{"compound": "monoclinic As2Se3", "space_group": "P21/c", "system": "interstitial Cr", "method": "r2SCAN+rVV10", "remark": "a lower state may be missing", "local magnetic moment on the Cr atom in charge state +2, within its PAW sphere [Bohr magnetons]": 3.34, "local magnetic moment on the Cr atom in charge state -1, within its PAW sphere [Bohr magnetons]": 2.76, "local magnetic moment on the Cr atom in charge state -2, within its PAW sphere [Bohr magnetons]": 3.03, "local magnetic moment on the Cr atom in charge state -3, within its PAW sphere [Bohr magnetons]": 2.83}